DFT results

formula & case & theory & remark & result \\
\hline
single W adatom on the Ta(110) surface alloy with 25 at.% In in the outermost layer & - & r2SCAN+rVV10 & not checked against measurements; a lower route may have been missed; the added element's arrangement is assumed & barrier for exchange with a surface atom 0.983 eV \\
zinc-blende gallium monoarsenide & substitutional tin on the arsenic site, lowest-energy structure taken separately for each charge & HSE06 & - & isotropic principal value of the elastic dipole (positive if it expands the crystal) (charge -1, Fermi level at the valence band top) 5.8 eV \\